DFT results

A tin-for-gallium substitution (site 2 of 3) in Al1 Ga2 Sb3 (Pmm2) (1 out of 8) was studied in r²SCAN (remark: doubtful), where its substitution energy equals 1.10 eV. A ruthenium-for-titanium substitution in NiAs-type titanium monosulfide (1 out of 18) was studied in PET-OMAD-S (machine-learned potential), where its substitution energy equals 2.88 eV. An yttrium-for-zirconium substitution in Fe3 Mo1 Zr2 (R-3m) (1 out of 12) was studied in N12 (remark: doubtful: it includes the strain energy of another functional's geometry), where its substitution energy equals 0.79 eV. A tellurium-for-phosphorus substitution in copper selenophosphate (Cu3PSe4) (Pmn2_1) (1 out of 4) was studied in PET-OMat-S+D3(BJ) (machine-learned potential), where its substitution energy equals 1.04 eV. A tungsten-for-gallium substitution in ZB gallium arsenide (1 out of 16) was studied in LDA (remark: doubtful: it includes the strain energy of another functional's geometry), where its substitution energy equals 3.94 eV. Within PBEsol, a boron-for-carbon substitution in C4 Nb1 Ti4 (I4/m) (1 out of 16) is found to have a substitution energy of 1.10 eV. Na substituting for Cd in Pb3CdS2Te2 (Pm) (1 in 4) was studied in HSE06 (remark: doubtful: it includes the strain energy of another functional's geometry), where its substitution energy equals -0.72 eV. Within PBEsol, a magnesium-for-aluminum substitution in perovskite Ti3AlC (1 out of 8) is found to have a substitution energy of 1.17 eV. Within PBEsol, an oxygen-for-chlorine substitution in Cl6 Nb1 Rb2 (Fm-3m) (1 out of 24) is found to have a substitution energy of -1.75 eV. Within HSE06, an iodine-for-tellurium substitution (site 1 of 2) in S2 Te3 Y6 Zn1 (C2/m) (1 out of 9) is found to have a substitution energy of 1.19 eV. Within rVV10, an arsenic-for-phosphorus substitution (3-fold site) in Ni1 P1 Rh1 (P31m) (1 out of 9) (remark: doubtful: it includes the strain energy of another functional's geometry) is found to have a substitution energy of 0.70 eV. Within PBEsol, a nickel-for-copper substitution (next to 4 Cr and 8 Pt) in Cr1 Cu3 Pt4 (C2/m) (1 out of 12) is found to have a substitution energy of -0.05 eV. Within MACE-MPA-0 (machine-learned potential), Y substituting for Sr in layered perovskite Sr2RuO4 (I4/mmm) (1 in 10) is found to have a substitution energy of -1.30 eV. Within AM05, a nickel-for-palladium substitution in Ga5 Pd1 (I4/mcm) (1 out of 4) is found to have a substitution energy of 0.48 eV. Within PBEsol, a selenium-for-antimony substitution (next to 3 Cd and 1 Sb) in Cd3 Sb3 Tl2 (P-1) (1 out of 12) is found to have a substitution energy of -0.31 eV. Ge substituting for As (site 1 of 2) in Al7P5As2 (R3m) (1 in 8) was studied in PET-OMat-S (machine-learned potential), where its substitution energy equals 1.76 eV. A tellurium-for-arsenic substitution in chalcopyrite zinc silicon arsenide (1 out of 16) was studied in r2SCAN+rVV10, where its substitution energy equals 1.50 eV. A vanadium-for-hafnium substitution in tetragonal hafnium oxide (1 out of 16) was studied in r²SCAN (remark: doubtful: two programs disagree under PBEsol), where its substitution energy equals 3.83 eV. Within PBEsol, an arsenic-for-tin substitution in Sn2 Ta1 (P3_212) (1 out of 18) is found to have a substitution energy of -0.08 eV. Within PBEsol, a titanium-for-scandium substitution (12-fold site) in As2 Rh1 Sc6 (P31m) (1 out of 18) is found to have a substitution energy of 0.20 eV. A tin-for-germanium substitution (site 7 of 7) in ordered Ge3.5Si2.5C (R3m) (1 out of 21) was studied in LDA (remark: doubtful: it includes the strain energy of another functional's geometry), where its substitution energy equals 0.97 eV. Within PET-OMAD-S+D3(BJ) (machine-learned potential), an indium-for-aluminum substitution (next to 4 As) in ordered Ga0.25Al0.75P0.25As0.75 (Amm2) (1 out of 18) is found to have a substitution energy of 0.64 eV. A beryllium-for-tin substitution in stannite-type Cu2HgSnSe4 (1 out of 4) was studied in PET-OMat-S (machine-learned potential), where its substitution energy equals -0.09 eV. A zirconium-for-vanadium substitution (site 1 of 2) in monoclinic indium vanadate (C2/m) (1 out of 4) was studied in PBEsol (remark: doubtful: it relaxed to a cell whose proportions differ from the given one's by over 8%), where its substitution energy equals 0.34 eV.